Computed values

monoclinic CaNbO3(OH) (space group P2_1) by r2SCAN → enthalpy of formation -2.71 eV atom⁻¹
rhombohedral Y2CBr2 (space group R-3m) by r2SCAN → effective mass of electrons 0.56 m_e
monoclinic Zn3Se6O13 (space group C2/c) by r2SCAN → net magnetization 0.00 Bohr magnetons per atom
monoclinic Hg2Sb4O5Br4 (space group P2_1/c) by r2SCAN → calculated band gap E_g 2.61 eV
monoclinic KI3Cl2 (space group P2/c) by HSE06 → calculated minimum direct band gap 1.97 eV
rhombohedral LiZrTe2 (space group R-3m) by HSE06 → net magnetization 0.04 Bohr magnetons per atom
Cs7AuC58 (space group P2/m), wavelength: 633, thickness: 10 by r2SCAN, from the optical spectrum → intraband plasma energy ħω_p 2.56 eV
tetragonal LiGaO2 (space group P-4m2) by r2SCAN+rVV10 → theoretical density 4.31 g/cm^3, ΔE vs. competing phases 28 meV atom⁻¹, atomization energy per atom 4.81 eV atom⁻¹ [expt.: LiGaO2 (orthorhombic, class 2mm, Pna21): density 4.19 g/cm³]
CsCaICl2 (space group I4/mcm) by r2SCAN+rVV10 → atomic volume 35.1 Å³/atom
SrS3 (space group Imm2) by r2SCAN → enthalpy of formation -1.14 eV atom⁻¹
monoclinic ordered As2Te1.5S1.5 (space group P2_1/m) by r2SCAN+rVV10 → theoretical density 5.08 g/cm^3, ΔE vs. competing phases 102 meV atom⁻¹, atomization energy per atom 2.90 eV atom⁻¹, N(E_F) 0.08 per eV per atom
orthorhombic Cs3CuPdS4 (space group Cmcm) by HSE06 → calculated band gap E_g 1.30 eV
tetragonal ThPa4Co5Sn5 (space group I-4) by r2SCAN → net magnetization 0.00 Bohr magnetons per atom
tetragonal AlSbO4 (space group I4_1md) by r2SCAN (remark: without LO-TO splitting) → top zone-centre optical mode 828 cm-1
Mg2Au (space group Pnma) by r2SCAN, from the optical spectrum → intraband plasma energy ħω_p 7.02 eV
monoclinic PbBrCl3 (space group P2_1/m) by r2SCAN+rVV10 → ε(0) 18.0